LaAcO2Te in No. 107; DFT-r2SCAN; mean La on-site force constant: 167 N/m; mean Ac on-site force constant: 182 N/m; mean O on-site force constant: 127 N/m; mean Te on-site force constant: 55 N/m
gahnite (ZnAl2O4), hole transport; r2SCAN+SOC; Seebeck coefficient at 900 K and a carrier concentration of 1e+18 cm⁻³: 843 uV/K; Seebeck coefficient at 900 K and a carrier concentration of 1e+19 cm⁻³: 644 uV/K; Seebeck coefficient at 900 K and a carrier concentration of 1e+20 cm⁻³: 446 uV/K; Seebeck coefficient at 900 K and a carrier concentration of 1e+21 cm⁻³: 249 uV/K
KPO2F2 in No. 62, hole transport; r2SCAN+SOC (remark: The holes are so heavy that they may hop rather than move in bands, which the calculation assumes); highest power factor normalised by the relaxation time at 300 K: 9.2 ×10¹⁰ W/(m K² s); highest power factor normalised by the relaxation time at 600 K: 8.8 ×10¹⁰ W/(m K² s); highest power factor normalised by the relaxation time at 900 K: 7.1 ×10¹⁰ W/(m K² s)
Ba2NiRuO6 in R-3m; r2SCAN+U (remark: may be too low, without LO-TO splitting); highest phonon frequency ω_max: 691 cm^-1
Na2Ti4O9 in C2/m; DFT-r2SCAN (remark: has imaginary modes); ε_inf: 4.19; ε_ion: 19.8; real part of the refractive index: 2.05; linear birefringence: 0.285; below-gap reflectance: 0.118; electronic polarisability: 22.7 Å³ per formula unit
Be2Sn2As3P in No. 5; DFT-r2SCAN; C46: -1.4 GPa
Cu2GaAlSe2S2 in No. 5; DFT-r2SCAN (remark: signs depend on the cell's orientation); piezoelectric constant e34: -0.06 C m⁻²; piezoelectric constant e36: 0.04 C m⁻²
scheelite LuNbO4, conduction-band electrons; r2SCAN+SOC; Seebeck coefficient at 600 K and a carrier concentration of 1e+18 cm⁻³: -818 uV/K; Seebeck coefficient at 600 K and a carrier concentration of 1e+19 cm⁻³: -619 uV/K; Seebeck coefficient at 600 K and a carrier concentration of 1e+20 cm⁻³: -421 uV/K; Seebeck coefficient at 600 K and a carrier concentration of 1e+21 cm⁻³: -224 uV/K